Calculated properties

crystal & symmetry & system & method & surface energy [J/m²] \\
\hline
V2MoCr & Fm-3m & (110) surface, 6.3 Å film & MACE-MPA-0 (machine-learned potential) & 2.60 \\
HgCd2Te3 & Pmn21, no. 31 & (1 0 0) face, film 9.2 angstroms in thickness & PBEsol & 0.23 \\